First-principles data

According to PET-OMat-S (machine-learned potential), KSrAu₂Al₂ (space group #8) has a formation energy of -0.35 eV per atom.